First-principles data

- monoclinic hafnium dioxide, defect pair of tungsten replacing hafnium and lanthanum replacing hafnium, charge -2, spin 3/2, about C1 symmetry, nucleus: Hf with 7 O at 2.03 to 2.27 Å, 3.35 Å from the atom with the most spin: DD-PBE0 on HSE06 geometries (remark: hardly checked against measurements for such a metal; the isotropic part lacks core polarization) A<sub>iso</sub>(¹⁷⁷Hf) 5.86 MHz, ¹⁷⁷Hf anisotropic hyperfine parameter b (A∥ = a + 2b) -0.22 MHz
- In-Ga-Zn oxide (amorphous, 4:2:3 metal atomic ratio), O atom (of a hydroxyl; neighbours In at 2.15 Å (which has 5 O), In at 2.34 Å (6 O), In at 2.52 Å (5 O); H at 0.978 Å; 0.98 Å from the defect) at interstitial H (charge +1; as a hydroxyl; nearest metals In at 2.6 Å, In at 2.7 Å, In at 2.8 Å, In at 2.9 Å and Ga at 3.1 Å): LAK ΔSCF on r2SCAN geometries (remark: a learned potential made the glass; without the cell's charged background, about 0.2 eV higher per unit of positive charge) oxygen 1s core-level binding energy minus its mean value in the film without defects 1.97 eV
- 4H-carborundum [P6<sub>3</sub>mc], defect pair of oxygen replacing carbon and gallium replacing silicon, energetically preferred configuration in each charge state: r²SCAN (remark: not checked against measurements) (0/−1) defect level above the top of the valence band 2.55 eV, rate of change with pressure of E<sub>T</sub> − E<sub>V</sub> for the (0/-1) level 10 meV/GPa, pressure coefficient of the depth of the (0/-1) charge transition level below the conduction band edge -8 meV/GPa
- reaction of Zn(OH)(H<sub>2</sub>O)<sub>2</sub>-OSn(OH)<sub>3</sub> with H2C2O4 in water breaking the Zn-O bond (cluster model of an In, Ga, Zn or Sn oxide such as IGZO or ITO), with 3 extra explicit water molecules and 1 M etchant, route where the new group first attaches to the metal: PBE0-D3(BJ)/SMD//B3LYP-D4 (remark: this method missed its lab check; the metal has fewer neighbors than in many solids, so may react far more easily than its film; the metal may hold too few waters; ωB97M-V's barriers on metals are below measured ones; forms with a further bridge, which can be much lower, were left out) Gibbs free energy barrier at 25 °C (largest rise from the reactants or any preceding minimum) 14.3 kJ mol⁻¹, common logarithm of the transition-state theory (TST) rate per bond per second in 1 molar etchant at 25 °C 10.3
- α-quartz SiO2 [P3221], S on O's site next to S on O's site, charge +1, spin 1/2, about C2 symmetry, nucleus: S with 2 Si at 2.13 to 2.15 Å, part of the defect and with the most spin, mean of 2 alike: r2SCAN on HSE06 geometries (remark: the isotropic part lacks core polarization) isotropic ³³S hyperfine constant 78.3 MHz, ³³S anisotropic hf interaction constant b (A<sub>parallel</sub> = a<sub>iso</sub> + 2b) 45.4 MHz
- C diffusion along the (21-31) twin boundary in hcp Ru: r²SCAN (remark: this method missed its lab check) solute segregation energy from the preferred site in bulk ruthenium (negative for binding) -1.44 eV
- initially bare RuAl(110), after adsorbing 12.0 Cl per nm², 1.00 nm² cell: r2SCAN+rVV10 (remark: a rebuilt layer, which a real surface needn't reach; r2SCAN+rVV10's magnetism here may be an artefact) average Bader charge, before surface modification, on surface Ru atoms that receive 2 added Cl -1.83 e, ⟨q<sub>Bader</sub>⟩ after modification, surface Ru coordinated by 2 added Cl 0.20 e, average backbond length to Al before the modification for surface Ru bound to 2 of the added Cl (intact backbonds only) 2.577 Å, d<sub>bb</sub>(Ru–Al), mean over intact back bonds, after modification, surface Ru bonded to 2 added Cl 3.010 Å
- amorphous In-Ga-Zn oxide (In:Ga:Zn = 2:1:3), O atom (bonded to 1 In and 2 Zn at 1.93 to 2.05 Å), defect-free, quenched sample 4: HSE06 on r2SCAN geometries (remark: such values missed their lab check; a learned potential made the glass) nuclear quadrupole coupling constant C_Q of ¹⁷O 5.22 MHz
- gas-phase formation of GaH(CH<sub>3</sub>)<sub>2</sub> and GeH<sub>3</sub>CH<sub>3</sub> from Ga(CH<sub>3</sub>)<sub>3</sub> and GeH<sub>4</sub> via ligand exchange: transition-state theory with Eckart tunneling on CCSD(T)//ωB97X-D3(BJ) (remark: not checked against measurements; its basis overbinds saddles with such heavy atoms, so the barrier is probably too low) log₁₀ of the rate coefficient in cm³ molecule⁻¹ s⁻¹ at 100 °C in the high-pressure limit -33.0, log₁₀ of the rate coefficient in cm³ molecule⁻¹ s⁻¹ at 200 °C in the high-pressure limit -28.9, log₁₀ of the rate coefficient in cm³ molecule⁻¹ s⁻¹ at 300 °C in the high-pressure limit -26.2, log₁₀ of the rate coefficient in cm³ molecule⁻¹ s⁻¹ at 400 °C in the high-pressure limit -24.2
- cuprite (dicopper oxide), defect pair of hydrogen at an interstitial site and zinc replacing copper, energetically preferred configuration in each charge state: HSE (remark: the supercell may bias an open shell's anisotropy; not checked against measurements) lowest diagonal component of the elastic dipole tensor in its principal axes, for charge state -1 and a Fermi level at the valence band edge (positive if it swells the crystal) -3.8 eV, P<sub>2</sub> (principal elastic dipole components ordered P<sub>1</sub> ≤ P<sub>2</sub> ≤ P<sub>3</sub>, positive = expansive), q = -1, E<sub>F</sub> = E<sub>VBM</sub> -2.0 eV, P<sub>max</sub>(q = -1, E<sub>F</sub> = E<sub>VBM</sub>), largest eigenvalue of the elastic dipole tensor (positive = expansion) 1.5 eV
- H<sub>2</sub>O* → OH* + H* on Mo(110) precovered with 1.8 CH<sub>2</sub>CHCHCH<sub>2</sub>/nm², slab cell with a surface area of 1.12 nm²: r2SCAN+rVV10//rev-vdW-DF2 (remark: the same calculation in rev-vdW-DF2 missed its lab check on clean surfaces' barriers; the layer has a lower arrangement that the search missed; any barrier to entering the layer is left out) transition-state energy referenced to the vapor-phase reactant -0.38 eV
- an N dangling bond (backed by two Si) with S in place of the N near the interface of Si3N4 on Si(001), 0.4 Å into the amorphous Si3N4 from interface 1: HSE (remark: one site in one model; its depth differs with its charge; this method missed its lab check) isotropic Si-29 hyperfine coupling constant of the atom with the largest spin density, charge state +1 -929.8 MHz
- interface between SiO<sub>2</sub> and Si(001) in model 2, Si dangling bond (backed by three Si, a model of the Pb1 centre) near the interface, 1.1 Å into the Si from interface 2, total charge 0, reaction: Si• + HF → Si-F + H: r2SCAN+rVV10 (remark: one path at one site in one model; the released atom ends up bonded, not free; an end point may not be fully relaxed; not checked against measurements) activation energy of the forward reaction 1.29 eV
- amorphous In-Ga-Zn oxide (In:Ga:Zn = 2:3:1), In atom (with a share of the trapped electrons; neighbours O at 2.16, 2.19 and 2.28 Å; nearest metal In at 2.95 Å; 2.47 Å from the defect) at interstitial H (charge -1; as a hydroxyl; nearest metals Zn at 2.4 Å, In at 2.5 Å, In at 2.5 Å, Ga at 2.7 Å and Ga at 2.7 Å): LAK ΔSCF on r2SCAN geometries (remark: not checked against measurements; a learned potential made the glass; metals trap two of the electrons, and in HSE06 such forms are almost never as stable as charge +1; without the cell's charged background, about 0.2 eV higher per unit of positive charge) indium 3d core-level binding energy minus its mean value in the film without defects -0.32 eV
- TaN(001)/a-HfO<sub>2</sub>/TaN(001) stack with 4.8 extra O atoms per nm², Ta atom (bonded to 1 H at 1.88 Å, 1 O at 2.06 Å and 5 N at 2.11 to 2.40 Å; bonded to the added H; 0.4 Å outside the electrode's outer plane) at H on O's site (1.9 Å into the amorphous HfO2 from the electrode's outer plane) in a stack: PBEsol ΔSCF on r2SCAN geometries (remark: atoms' shifts narrowly missed their lab check; one small model of the interface; the stack has a lower, rebuilt form; includes a wider rearrangement of the stack; atoms move off their sites) Ta 4f binding energy shift with respect to the same atom without the defect -0.48 eV, Ta 4f core-level shift in the initial-state approximation, with respect to the same atom in the absence of the defect -0.48 eV, core-hole screening contribution to the Ta 4f shift with respect to the same atom in the absence of the defect 0.00 eV
- Mg at the Σ11 (332)[1-10] symmetric tilt grain boundary of fcc Cu, Cu substitutional site, 1.4 Å off the boundary plane, 1 solute/1.20 nm²: r²SCAN (remark: this method missed its lab check) E<sub>seg</sub> vs. substitutional solute in bulk Cu (E<sub>seg</sub> < 0: segregation favored) -0.05 eV
- bare Pt(111) surface, ordered monolayer of the phosphonic acid C6H6F9O3P (R-PO(OH)2 → RPO3H* + ½ H2, R = 1H,1H,2H,2H-perfluorohexyl), molecular coverage 2.5 nm⁻², 1 per periodic cell: rev-vdW-DF2 N<sub>gauche</sub> in the tails 0 per cell, average number of bonds to the surface 2 per molecule, average O–Pt bond length (molecule–surface) 2.15 Å
- wurtzite aluminium nitride [P6<sub>3</sub>mc], defect pair of yttrium replacing aluminum and oxygen replacing nitrogen, charge 0, spin 1/2, about C1 symmetry, nucleus: Y with 4 N at 2.14 to 2.92 Å and 1 O at 2.22 Å, part of the defect, 2.99 Å from the atom with the most spin: HSE (remark: this charge is never the stable one; the isotropic part lacks core polarization) isotropic part of the ⁸⁹Y hyperfine tensor -75.2 MHz, anisotropic ⁸⁹Y hyperfine parameter b (A∥ = a + 2b) -11.7 MHz
- elemental silicon [Fd-3m], cleavage fracture on a (111) plane decorated with Ge_Si substitutional defects, Γ_Ge = 7.8 nm⁻² (1 per primitive 2D cell), cell charge q = 0, cleaved between atomic planes spaced by 2.36 Å: r²SCAN (remark: not checked against measurements) segregation energy per Ge atom from the bulk to the relaxed fracture surface (negative for an embrittler) -0.15 eV, relative change in relaxed work of separation with respect to the pure crystal -5.9 %, Griffith work of fracture after relaxation (both fracture surfaces together) 2.95 J/m2
- amorphous gallium-zinc oxide (5:1 Ga:Zn), Ga atom (bonded to 4 O; 3.22 Å from the defect) at an O vacancy with one H 2.1 Å away (charge -1; as H on metal; the missing O was bonded to 3 Ga; the metals nearest to the vacant site are Ga at 1.5 Å, Ga at 1.6 Å, Ga at 2.1 Å, Ga at 3.2 Å and Zn at 3.3 Å): r²SCAN (remark: such values missed their lab check; a learned potential made the glass; metals trap two of the electrons; the sign means little, as η is near 1) quadrupole interaction constant C_Q of the ⁷¹Ga nucleus 15.8 MHz, electric-field-gradient (EFG) asymmetry η 0.94
- amorphous indium-zinc oxide (5:1 In:Zn), In atom (bonded to 6 O; 3.29 Å from the defect) at interstitial H (charge -1; as H on metal; nearest metals In at 1.9 Å, In at 2.0 Å, In at 2.9 Å, In at 3.1 Å and In at 3.3 Å): r²SCAN (remark: such values missed their lab check, which had only other elements; a learned potential made the glass; usually not the lowest form at this charge; includes a lasting rearrangement of the glass) C_Q(¹¹⁵In) -129 MHz, electric-field-gradient (EFG) asymmetry η 0.44
- GaN(10-10), with one F on each top Ga and one H on each top N, O atom (in Cl2MoO2; bonded to Mo) of reacted MoO2Cl2 (turned into Cl2FMoO2 (with F from the slab, on F and Ga)), adsorbed at an areal density of 1.01/nm²: r2SCAN on r2SCAN+rVV10 geometries (remark: other products may be lower) ground-state QTAIM charge of O -0.67 e, final-state Bader charge of O, including the core-hole charge -0.44 e, gain in QTAIM electron population of the adsorbate due to the core hole (exaggerates the charge transfer) 0.26
- In-Ga-Zn oxide (amorphous, 3:1:1 metal atomic ratio), O atom (bonded to 1 In, 1 Ga and 2 Zn; 3.42 Å from the defect) at an O vacancy (charge 0; the missing O was bonded to 2 In and 2 Zn; nearest metals In at 1.6 Å, In at 1.8 Å, Zn at 2.3 Å, Zn at 2.5 Å and Zn at 3.2 Å): r²SCAN (remark: not checked against measurements; a learned potential made the glass; includes a lasting rearrangement of the glass; with the core hole its sign may differ) initial-state O 1s binding energy relative to the average for oxygen in the defect-free film 0.00 eV, initial-state chemical shift of the O 1s XPS binding energy from the same atom's defect-free value 0.16 eV
- amorphous indium-gallium oxide (1:1 In:Ga), O atom (bonded to 1 In and 2 Ga; 3.43 Å from the defect) at an O vacancy with one H 4.3 Å away (charge -1; as H on metal; the missing O was bonded to 1 In and 2 Ga; the metals nearest to the vacant site are Ga at 1.6 Å, Ga at 1.7 Å, In at 1.8 Å, Ga at 2.7 Å and Ga at 4.2 Å): HSE06 on r2SCAN geometries (remark: such values missed their lab check; a learned potential made the glass; metals trap two of the electrons, and in HSE06 such forms are almost never as stable as charge +1) nuclear quadrupole coupling constant C_Q of ¹⁷O 4.04 MHz
- bixbyite indium sesquioxide [Ia-3], iridium replacing indium, charge +3, spin 3/2, on the In site with 6 O at a mean 2.18 Å, about S6 symmetry, nucleus: Ir with 6 O at 1.93 Å, part of the defect and with the most spin: r2SCAN on HSE06 geometries atomic spin population (Voronoi partitioning) 1.486 electrons
- ZnF2(110), ligand transfer F* + SOCl2 → Cl* + SOFCl, which hands Cl to a top Zn atom (originally bonded to 5 F), 1.65 nm² cell: transition-state theory on r2SCAN+rVV10 (remark: this method missed its lab check on barriers; a lower path may exist; the products lie above the transition state) log10 of the rate per empty site in s⁻¹ for gas-phase reactant at 1 Torr crossing the barrier at 250 °C 2.9, log10 of the rate per empty site in s⁻¹ for gas-phase reactant at 1 Torr crossing the barrier at 350 °C 2.6, log10 of the surface reaction rate constant in s⁻¹ at 150 °C, from the adsorbed state 2.8, log10 of the surface reaction rate constant in s⁻¹ at 250 °C, from the adsorbed state 4.8, log10 of the surface reaction rate constant in s⁻¹ at 350 °C, from the adsorbed state 6.1
- reaction Ir(EtCp)(cod)* → Ir(cyclo[CCH2CH2CHCHCH2CH2CH])(EtCp)* + H* on Ir(111) precovered with 3.7 CO per nm², 1.61 nm² cell, cod: 1,5-cyclooctadiene: harmonic transition-state theory on RPBE//rev-vdW-DF2 (remark: may be too fast, as any rise to the separated fragments isn't counted; the reactant is unbound in this method, so this means little) log10(k<sub>1</sub>/s⁻¹), forward step, T = 200 °C 6.8, log10(k<sub>1</sub>/s⁻¹), forward step, T = 300 °C 7.9, log10(k<sub>1</sub>/s⁻¹), forward step, T = 400 °C 8.7
- gas-phase addition Mo((CH3)3CN)2Cl2 + SiH4 → Mo((CH3)3CNH)((CH3)3CN)(SiH3)Cl2: ωB97X-D3(BJ) r(H···Si) in the product (cleaved bond) 3.48 Å, H–Si Mayer bond order in the product (broken bond) 0.00, newly formed Mo–Si bond distance in the product 2.52 Å, MBO(Mo–Si) for the new bond in the product 0.90, newly formed H–N bond distance in the product 1.01 Å, MBO(H–N) for the new bond in the product 0.95
- amorphous HfO<sub>2</sub> on an amorphous InGaZnO<sub>4</sub> substrate, O atom (bonded to 2 Hf at 1.98 Å with an angle of 169°; 1.0 Å from the defect's centre; 2.4 Å into the amorphous HfO2 from the interface) at an O vacancy (charge 0; 1.9 Å into the amorphous HfO2 from the interface) in a stack: PBEsol ΔSCF on HSE06 geometries (remark: atoms' shifts narrowly missed their lab check; one small model of the interface; includes a wider rearrangement of the stack; atoms move off their sites; the carrier is trapped on other atoms nearby) O 1s binding energy shift with respect to the same atom without the defect -0.19 eV, O 1s core-level shift in the initial-state approximation, with respect to the same atom in the absence of the defect -0.09 eV, core-hole screening contribution to the O 1s shift with respect to the same atom in the absence of the defect -0.10 eV
- gas-phase reaction PtF<sub>6</sub> + HI → PtF<sub>5</sub>I + HF: r2SCAN-D4//ωB97X-D3(BJ) (remark: the same calculation in ωB97M-V missed its lab check on activation energies; one step's saddle wasn't found in DFT; strong spin-orbit coupling is left out) enthalpy change from the isolated reactants to the transition state of step 2 of 2 on the S = 1 surface at 298 K -73.1 kJ mol⁻¹
- amorphous In-Ga oxide (In:Ga = 1:5), Ga atom (bonded to 3 O and 1 H; to 4 O without the defect; 1.68 Å from the defect) at an O vacancy holding two H (charge 0; as two H on metals; the missing O was bonded to 3 Ga; nearest metals Ga at 1.9 Å, Ga at 2.0 Å, Ga at 2.1 Å, Ga at 3.7 Å and Ga at 3.9 Å): LAK on r2SCAN geometries (remark: such values missed their lab check; a learned potential made the glass) quadrupole interaction constant C_Q of the ⁷¹Ga nucleus -23.7 MHz
- boron nitride [F-43m], scandium replacing boron: r²SCAN unpaired electron number in the q = +1 state 1, unpaired electron number in the q = 0 state 0.0